Crystal & Space group & Case & Method & Remark & Result \\
\hline
Ba$_2$BiInSe$_5$ & No. 36 & hole carriers & HSE06 + spin-orbit coupling & - & absolute Seebeck coefficient S(T = 300 K) at doping level N = 1e+18 cm⁻³ 526 μV/K; absolute Seebeck coefficient S(T = 300 K) at doping level N = 1e+19 cm⁻³ 332 μV/K; absolute Seebeck coefficient S(T = 300 K) at doping level N = 1e+20 cm⁻³ 158 μV/K; absolute Seebeck coefficient S(T = 300 K) at doping level N = 1e+21 cm⁻³ 28 μV/K \\
CuIn4SbS8 & R3m & - & r2SCAN + spin-orbit coupling & The undoped crystal's own electrons and holes change the coefficient by 10 μV/K or more up to 10²⁰ per cm³ at 300 K, up to 10²⁰ at 600 K and up to 10²¹ at 900 K, and the second set's often at heavier doping and lower temperature too. Those values, of which some even have their sign reversed, hang on the gap, and on giving electrons and holes the same relaxation time. r2SCAN usually makes a gap too narrow. HSE06 gives these bands a gap of 0.36 eV & intrinsic Seebeck coefficient at room temperature -32 μV/K; intrinsic Seebeck coefficient at 600 K -40 μV/K; intrinsic Seebeck coefficient at 900 K -49 μV/K \\